First-principles data

crystal	space group	case	functional	ρ(300 K) [uOhm cm]	experimental value
Ta5Rh	P4/mmm	-	r²SCAN	21	-
Hf3MgC	Pm-3m, #221	-	PBEsol	29	-
TiTaWAl	P4mm	-	r²SCAN	49	-
Cu5Ag	R32, #155	same cell size and shape as RhCu5	PBEsol	2	-
Al3RhY3Ge2	P-62m, #189	-	PBEsol	38	-
GaAuMg2Sr	I4mm, #107	-	r²SCAN	19	-
Zr2ZnIn	Pmmm	-	r²SCAN	30	-
Y2InP	R-3m	-	PBEsol	53	-
AlCo2Ge2	P-3m1, #164	-	r²SCAN	14	-
B3N2As	P3m1, #156	2 GPa	PBEsol	16	-
Ti2NbCN2	Imm2	-	r²SCAN	22	-
AgPt3	P4/mmm, #123	-	PBEsol	14	-
TaPd3	I4/mmm	on the lattice of TaNi3	r²SCAN	5	-
hcp Hf	P63/mmc	+0.5% biaxial strain in the (10-10) plane	PBEsol	30	unstrained Hf (hcp, P63/mmc): resistivity 35.1 μΩ cm (293 K)
Al9HfTa2	Fmmm, #69	-	r²SCAN	21	-
InTi2C MAX phase	-	-	PBEsol	11	resistivity 20 μΩ cm (300 K)
HfTi2N3	Immm, #71	-	r²SCAN	25	-
Mg3Sc4Zr	P4/mmm	-	r²SCAN	52	-
TiWTa	Amm2, #38	same cell size and shape as TaWMo	r²SCAN	24	-
copper(II) oxide	P42/mmc, #131	+2.4% uniaxial deformation along [001], cell otherwise fixed	r²SCAN	35	-
Al4Rh3Cu	Pmmm, #47	-	r²SCAN	13	-
Al4CuRh5	P4/mmm, #123	-	r²SCAN	8	-
Rh2InSn	P4/mmm	-	r²SCAN	22	-
Nb2TiSi2	P4/mbm, #127	-	r²SCAN	28	-